1. MoTe$_{2}$(0001) [P6$_{3}$/mmc]/V$_{2}$MoO$_{8}$(010) [Cmm2] interface: r2SCAN+rVV10 work of separation 0.396 J/m², shortest nearest-neighbor distance across the interface 3.16 angstrom, dipole potential step across the interface -1.87 eV
2. Pm-3m PrCd(110) on Fm-3m Cu(111), fit 3: r2SCAN+rVV10 work of separation 2.57 J/m², shortest nearest-neighbor distance across the interface 2.64 angstrom, contact potential difference V$_{CPD}$ -1.54 eV
3. ScSi(010) [Cmcm]/TiN(100) [Fm$\bar{3}$m] interface, lattice match 2: r2SCAN+rVV10 work of separation 1.45 J/m², shortest nearest-neighbor distance across the interface 2.18 angstrom, contact potential difference V$_{CPD}$ -0.103 eV
4. BaTiSi$_{3}$O$_{9}$(0001) [P$\bar{6}$c2]/TlInSe$_{2}$(110) [I4/mcm] interface: r2SCAN+rVV10 work of separation 0.866 J/m², shortest nearest-neighbor distance across the interface 2.19 angstrom, dipole potential step across the interface 1.75 eV